Calculated properties

When the initial uptake of bis(ethylcyclopentadienyl)ruthenium after the inhibitor bis(dimethylamino)dimethylsilane (100 Pa; a layer with a one-molecule gap in each cell wherever it stays) on pair of bare Ru(0001) and, as its reference, amorphous Ta<sub>2</sub>O<sub>5</sub> with 4.7 OH/nm² (precursor at 10 Pa) is calculated with transition-state theory on optB88-vdW//r²SCAN+rVV10 (no better than guessing on published processes) (remark: r2SCAN+rVV10 missed its lab check on sticking probabilities; first steps on ideal surfaces, not a film's selectivity; one patch of a glass that a learned potential made; the slab has a lower form; this approach missed its lab check on selectivity; uptake on Ru(0001) may be too high), the log10 of the uptake rate on Ru(0001) over that on Ta2O5 (150 °C) is 21.2 and the log10 of the uptake rate on Ru(0001) over that on Ta2O5 (250 °C) is 17.1.